optB88-vdW//r2SCAN+rVV10 run on a-SiO2 slab with 4.1 surface OH per nm², MoCl5 adsorbed on a full inhibitor layer of 2,2,6,6-tetramethyl-3,5-heptanedione (enol) (bound by Hthd + OH* → C11H19O2* + H2O; 1.4 per nm²), 1.45 nm² supercell (remark: not checked against measurements; one patch of a glass that a learned potential made; the reference layer relaxed to a lower form; the slab has a lower form) finished: molecular adsorption energy, E(surface + molecule) − E(surface) − E(molecule) = -0.87 eV
HSE06-D3(BJ)//r2SCAN+rVV10 run on amorphous Si3N4 with 4.3 NH2 and 4.3 NH per nm², RuO4 adsorbed on a full inhibitor layer of acetylacetone (enol) (bound by Hacac + NH2* → C5H7O2* + NH3; 3.4 per nm²), 1.16 nm² cell (remark: not checked against measurements; one patch of a glass that a learned potential made; the slab has a lower form) finished: molecular adsorption energy, E(surface + molecule) − E(surface) − E(molecule) = -0.40 eV
optB88-vdW//r2SCAN+rVV10 run on a-HfO2 slab with 6.7 surface OH per nm², HfI4 adsorbed on a full inhibitor layer of ethanol (bound by EtOH + OH* → C2H5O* + H2O; 5.9 per nm²), 1.19 nm² supercell (remark: not checked against measurements; one patch of a glass that a learned potential made) finished: molecular adsorption energy, E(surface + molecule) − E(surface) − E(molecule) = -0.91 eV
HSE06-D3(BJ)//r2SCAN+rVV10 run on amorphous TiO2 with 4.1 OH per nm², butanal adsorbed, 1.46 nm² cell (remark: not checked against measurements; one patch of a glass that a learned potential made) finished: molecular adsorption energy, E(surface + molecule) − E(surface) − E(molecule) = -1.23 eV
rev-vdW-DF2//r2SCAN+rVV10 run on a-Al2O3 slab with 7.2 surface OH per nm², WCl5 adsorbed on a full inhibitor layer of aniline (bound by aniline + OH* → C6H6N* + H2O; 4.5 per nm²), less one molecule per cell,, 1.11 nm² supercell (remark: not checked against measurements; one patch of a glass that a learned potential made; the slab has a lower form) finished: molecular adsorption energy, E(surface + molecule) − E(surface) − E(molecule) = -0.56 eV
RPBE//r2SCAN+rVV10 run on TiN(111), with a full layer of O in the places of the next N, and H on one O in three, Hf(NO3)4 adsorbed, 0.93 nm² cell (remark: not checked against measurements; includes a rearrangement of the surface) finished: molecular adsorption energy, E(surface + molecule) − E(surface) − E(molecule) = -0.42 eV
rev-vdW-DF2//r2SCAN+rVV10 run on bare Mo(110), Mo(C6H6)2 adsorbed on a full inhibitor layer of (dimethylamino)trimethylsilane (bound by SiMe3(NMe2) → SiC5H14N* + ½ H2; 2.0 per nm²), less one molecule per cell,, 1.54 nm² cell (remark: not checked against measurements; a structure isn't fully relaxed) finished: molecular adsorption energy, E(surface + molecule) − E(surface) − E(molecule) = -2.76 eV
rev-vdW-DF2//r2SCAN+rVV10 run on clean Cu(111) surface, tricarbonyl(trimethylenemethane)ruthenium adsorbed on a full inhibitor layer of ethanethiol (bound by EtSH → C2H5S* + ½ H2; 6.1 per nm²), less one molecule per cell,, 1.48 nm² supercell (remark: not checked against measurements) finished: molecular adsorption energy, E(surface + molecule) − E(surface) − E(molecule) = -0.44 eV
optB88-vdW//r2SCAN+rVV10 run on Ru(0001), with a full layer of H in fcc hollows, HfCl4 adsorbed, 1.01 nm² cell (remark: not checked against measurements) finished: molecular adsorption energy, E(surface + molecule) − E(surface) − E(molecule) = -0.54 eV
r2SCAN+rVV10 run on clean W(110) surface, tricarbonyl(cycloheptatriene)molybdenum adsorbed on a full inhibitor layer of acetic acid (bound by AcOH → C2H3O2* + ½ H2; 7.4 per nm²), less one molecule per cell,, 1.48 nm² supercell (remark: not checked against measurements) finished: molecular adsorption energy, E(surface + molecule) − E(surface) − E(molecule) = -0.54 eV
r2SCAN+rVV10 run on AlN(0001) with every outermost Al atom capped, 75% by NH2 and 25% by NH3, RuO4 adsorbed, 1.00 nm² supercell (remark: not checked against measurements; the polar slab has an unscreened field) finished: molecular adsorption energy, E(surface + molecule) − E(surface) − E(molecule) = -0.50 eV
optB88-vdW//r2SCAN+rVV10 run on clean Co(0001) surface, tetrakis(dimethylamido)hafnium adsorbed on a full inhibitor layer of acetylacetone (enol) (bound by Hacac → C5H7O2* + ½ H2; 2.7 per nm²), 1.47 nm² supercell (remark: not checked against measurements) finished: molecular adsorption energy, E(surface + molecule) − E(surface) − E(molecule) = -0.90 eV
optB88-vdW//r2SCAN+rVV10 run on a-Ta2O5 slab with 4.7 surface OH per nm², ethanol adsorbed, 1.27 nm² supercell (remark: not checked against measurements; one patch of a glass that a learned potential made; the slab has a lower form) finished: molecular adsorption energy, E(surface + molecule) − E(surface) − E(molecule) = -1.24 eV